DFT results

r2SCAN+rVV10 gives non-crystalline Ge$_{35}$As$_{5}$Se$_{60}$ (remark: a learned potential made the glass) an electronic dielectric constant of 7.26 and a static dielectric constant of 11.1.
r2SCAN+rVV10 gives non-crystalline Zr$_{0.61}$Al$_{0.39}$O$_{0.829}$N$_{0.651}$ (remark: a learned potential made the glass) an electronic dielectric constant of 5.29 and a static dielectric constant of 20.7.
r2SCAN+rVV10 predicts that non-crystalline (SiO$_{2}$)$_{0.83}$(K$_{2}$O)$_{0.17}$ (remark: a learned potential made the glass) has an electronic dielectric constant of 2.17 and a static dielectric constant of 5.59.
r2SCAN+rVV10 gives non-crystalline B$_{40}$O$_{60}$ (at.%) (remark: a learned potential made the glass) an electronic dielectric constant of 2.17 and a static dielectric constant of 3.33.
r2SCAN+rVV10 gives non-crystalline Si$_{42}$C$_{58}$ (at.%, 2.608 g/cc) (remark: a learned potential made the glass) an electronic dielectric constant of 8.73 and a static dielectric constant of 14.4.
r2SCAN+rVV10 gives non-crystalline (La$_{2}$O$_{3}$)$_{0.5}$(Al$_{2}$O$_{3}$)$_{0.387}$(ZrO$_{2}$)$_{0.113}$ (remark: a learned potential made the glass) an electronic dielectric constant of 3.72 and a static dielectric constant of 21.9.
r2SCAN+rVV10 gives non-crystalline (SiO$_{2}$)$_{0.947}$(B$_{2}$O$_{3}$)$_{0.053}$ (remark: a learned potential made the glass) an electronic dielectric constant of 2.12 and a static dielectric constant of 3.65.
r2SCAN+rVV10 predicts that non-crystalline Ga$_{15}$Ge$_{20}$Se$_{65}$ (remark: a learned potential made the glass) has an electronic dielectric constant of 6.42 and a static dielectric constant of 9.73.
r2SCAN+rVV10 predicts that amorphous Hf76La16Si8 oxynitride with 44% N (remark: a learned potential made the glass) has an electronic dielectric constant of 5.32 and a static dielectric constant of 23.3.
r2SCAN+rVV10 gives non-crystalline (TiO$_{2}$)$_{0.83}$(Bi$_{2}$O$_{3}$)$_{0.17}$ (remark: a learned potential made the glass) an electronic dielectric constant of 5.55 and a static dielectric constant of 35.1.
r2SCAN+rVV10 predicts that non-crystalline Si$_{0.87}$Mg$_{0.13}$O$_{0.609}$N$_{0.841}$ (remark: a learned potential made the glass) has an electronic dielectric constant of 3.28 and a static dielectric constant of 7.12.
r2SCAN+rVV10 gives amorphous Hf64Lu30Ti6 oxide (remark: a learned potential made the glass) an electronic dielectric constant of 4.28 and a static dielectric constant of 19.3.
r2SCAN+rVV10 predicts that non-crystalline Si$_{16}$Sb$_{12}$Te$_{49}$S$_{23}$ (remark: a learned potential made the glass) has an electronic dielectric constant of 9.67 and a static dielectric constant of 18.5.
r2SCAN+rVV10 gives non-crystalline Si$_{0.95}$Al$_{0.05}$O$_{0.067}$N$_{1.272}$ (remark: a learned potential made the glass) an electronic dielectric constant of 4.07 and a static dielectric constant of 8.37.
r2SCAN+rVV10 gives amorphous Hf₀.₅₇Zr₀.₂₃Ta₀.₁₅Si₀.₀₅Ox (remark: a learned potential made the glass) an electronic dielectric constant of 4.46 and a static dielectric constant of 21.8.
r2SCAN+rVV10 predicts that non-crystalline (Al$_{2}$O$_{3}$)$_{0.46}$(SiO$_{2}$)$_{0.467}$(TiO$_{2}$)$_{0.073}$ (remark: a learned potential made the glass) has an electronic dielectric constant of 2.67 and a static dielectric constant of 7.14.
r2SCAN+rVV10 gives non-crystalline Si$_{0.82}$La$_{0.12}$Al$_{0.06}$O$_{0.801}$N$_{0.739}$ (remark: a learned potential made the glass) an electronic dielectric constant of 3.43 and a static dielectric constant of 8.99.
r2SCAN+rVV10 predicts that amorphous La62Hf38 oxide (remark: a learned potential made the glass) has an electronic dielectric constant of 4.26 and a static dielectric constant of 24.6.
r2SCAN+rVV10 gives non-crystalline (Al$_{2}$O$_{3}$)$_{0.389}$(ZrO$_{2}$)$_{0.542}$(TiO$_{2}$)$_{0.069}$ (remark: a learned potential made the glass) an electronic dielectric constant of 3.75 and a static dielectric constant of 15.1.
r2SCAN+rVV10 gives non-crystalline (HfO$_{2}$)$_{0.571}$(Nb$_{2}$O$_{5}$)$_{0.238}$(La$_{2}$O$_{3}$)$_{0.122}$(SiO$_{2}$)$_{0.068}$ (remark: a learned potential made the glass) an electronic dielectric constant of 4.29 and a static dielectric constant of 21.1.
r2SCAN+rVV10 predicts that non-crystalline Ge$_{22.22}$Sb$_{22.22}$Te$_{11.11}$Se$_{44.44}$ (at.%) (remark: a learned potential made the glass) has an electronic dielectric constant of 11.1 and a static dielectric constant of 21.3.
r2SCAN+rVV10 gives non-crystalline Hf$_{0.8}$Mg$_{0.12}$Sr$_{0.08}$O$_{1.643}$N$_{0.105}$ (remark: a learned potential made the glass) an electronic dielectric constant of 4.32 and a static dielectric constant of 19.4.
r2SCAN+rVV10 gives non-crystalline (TiO$_{2}$)$_{0.56}$(ZrO$_{2}$)$_{0.44}$ (remark: a learned potential made the glass) an electronic dielectric constant of 5.29 and a static dielectric constant of 27.6.
r2SCAN+rVV10 gives non-crystalline (ZnO)$_{0.55}$(SnO$_{2}$)$_{0.45}$ (remark: a learned potential made the glass) an electronic dielectric constant of 4.29 and a static dielectric constant of 15.4.